| compound | space group | case | theory | result |
|---|---|---|---|---|
| FeSbO2F2 | C2/c | neutral F vacancy, F-rich | r²SCAN+U | change of net moment 1 μB |
| Tl4Nb2S11(001) | P-1 | outermost layer S, subsurface Tl | r²SCAN+rVV10 | outer atoms move out from slab middle (S) 0.04 Å |
| Al2.5Ni1.5C3 | R-3m | random solid solution | r²SCAN | volume 11 Å³/atom |
| Na2Ba2UO2S4 | P-1 | S on O's site | r²SCAN with HSE06 band edges | unpaired electrons (charge +2) 0.00; unpaired electrons (charge +1) 1; unpaired electrons (charge 0) 0.00 |